1. Si(100)-(2×1), with one NH2 and one H on each dimer, and every NH2 on the same side of the row, band of the rock of NH2 bonded to Si (2 modes per cell) at the reacting site after the step N-H* + HfCl4 → N-HfCl3* + HCl, 1.2 nm² cell: DFT-PBEsol (remark: not checked against measurements; the product may have lower forms) I_IR per cell (E ⊥ surface) 1.9 km/mol